Calculated properties

Within r2SCAN+rVV10 with HSE06 band edges, a MgGeAs$_{2}$(110)/AlInP$_{2}$(100) [zincblende (110)] stack is found to have a valence offset (film less substrate) of 0.359 eV and a conduction offset (film less substrate) of -0.315 eV.
Within r2SCAN+rVV10 with HSE06 band edges, P63mc BeO(10-10) on Fm-3m SrO(100) is found to have a valence offset (film less substrate) of -1.36 eV and a conduction offset (film less substrate) of 3.46 eV.
a Cs$_{2}$HgO$_{2}$(101)/SrHfO$_{3}$(010) stack, lattice match 2 was studied in r2SCAN+rVV10 with HSE06 band edges, where its valence offset (film less substrate) equals -0.561 eV and its conduction offset (film less substrate) equals -2.90 eV.
Within r2SCAN+rVV10, Pnma LaGaO3(001) on Fd-3m Si(110) is found to have a work of separation of 1.92 J/m², a shortest distance across of 1.75 Å and an interface dipole of -2.11 eV.
When Pt on HfO2 is measured, the Schottky barrier for electrons is 3.3 eV (film, from band gap minus valence band offset, XPS). Pt(111)/HfO$_{2}$(001) (baddeleyite structure) was studied in r2SCAN+rVV10 with HSE06 band edges, where its electron barrier equals 2.38 eV.
Within r2SCAN+rVV10, Fm-3m Pt(110) on P21212 Pd7Se4(100), fit 3 is found to have a work of separation of 2.92 J/m², a shortest distance across of 2.37 Å and a contact potential of 0.735 eV.
the Zr$_{2}$Ni(110)/cubic CdSe(100) interface was studied in r2SCAN+rVV10 with HSE06 band edges (remark: this method failed a lab check: a barrier's change between two metals on one substrate), where its electron barrier equals 0.281 eV and its hole barrier equals 1.11 eV.
Within r2SCAN with hybrid band edges, a-Al$_{0.6}$Si$_{0.4}$N$_{1.13}$/4H-SiC (remark: a learned potential made the glass) is found to have a hole barrier of 0.207 eV.
NaNO$_{3}$(0001) covered by CoSi$_{2}$(111) was studied in r2SCAN+rVV10 (remark: this method failed a lab check: work of separation), where its work of separation equals 1.01 J/m².
the Ti$_{2}$O$_{3}$(11$\bar{2}$0)/tetragonal PbTiO$_{3}$(100) interface was studied in r2SCAN+rVV10 with HSE06 band edges (remark: this method failed a lab check: a barrier's change between two metals on one substrate), where its electron barrier equals 0.237 eV and its hole barrier equals 2.62 eV.
Ba$_{2}$ZnSb$_{2}$(011) covered by Sr$_{3}$P$_{2}$O$_{8}$(01$\bar{1}$2) was studied in r2SCAN+rVV10, where its work of separation equals 0.564 J/m², its shortest distance across equals 2.54 Å and its interface dipole equals -1.45 eV.
Within r2SCAN+rVV10, BaTe$_{3}$(100) covered by hexagonal ZnS(0001)A [4H polytype] is found to have a work of separation of 0.708 J/m², a shortest distance across of 2.42 Å and an interface dipole of 0.400 eV.
Cu5Ag4 (I4/mmm) was studied in r²SCAN, where its density equals 9.84 g/cm³, its energy above competing phases equals 47 meV/atom, its cohesive energy equals 3.39 eV/atom and its states at Fermi level equals 0.29 per eV per atom.
Within r2SCAN+rVV10, Fm-3m TaC(100) on Pnma LaScO3(100) (remark: this method failed a lab check: work of separation) is found to have a work of separation of 1.91 J/m².
a TiS$_{3}$(001)/LaCuOSe(102) stack was studied in r2SCAN+rVV10 with HSE06 band edges, where its valence offset (film less substrate) equals -0.305 eV and its conduction offset (film less substrate) equals -1.84 eV.
Within r2SCAN+rVV10, Cu(110) covered by AuZn(110), lattice match 2 is found to have a work of separation of 2.88 J/m², a shortest distance across of 2.45 Å and a contact potential of 0.399 eV.
Within r2SCAN with HSE06 band edges, HfNi on an a-SiO$_{2}$ substrate (remark: a learned potential made the glass; doubtful) is found to have a hole barrier of 5.47 eV.
the TiSi(110)/Sr$_{3}$SiO(100) interface was studied in r2SCAN+rVV10 with HSE06 band edges (remark: this method failed a lab check: a barrier's change between two metals on one substrate), where its electron barrier equals 0.736 eV and its hole barrier equals -0.0533 eV.
Ba$_{2}$Ir$_{3}$O$_{9}$(1 0 0) (#197) was studied in r²SCAN, where its surface energy equals 1.04 J/m².
Within r2SCAN+rVV10, Sr$_{4}$P$_{2}$O(110) covered by InPO$_{4}$(010), lattice match 2 is found to have a work of separation of 1.23 J/m², a shortest distance across of 2.44 Å and an interface dipole of 4.40 eV.
a CdF$_{2}$(110)/Y$_{2}$SiO$_{5}$(20$\bar{1}$) stack was studied in r2SCAN+rVV10 with HSE06 band edges, where its valence offset (film less substrate) equals -2.41 eV and its conduction offset (film less substrate) equals -3.74 eV.
CdZn$_{3}$Se$_{4}$ (#215) was studied in r²SCAN, where its volume equals 24.2 Å³ per atom.
Within r2SCAN+rVV10, P63/mmc Mo2GaC(10-10) on F-43m ZnTe(110) (remark: this method failed a lab check: work of separation) is found to have a work of separation of 0.650 J/m².
Within r2SCAN+rVV10, MgAl$_{2}$O$_{4}$(111) covered by NaBiO$_{3}$(0001) is found to have a work of separation of 2.14 J/m², a shortest distance across of 1.76 Å and an interface dipole of 0.639 eV.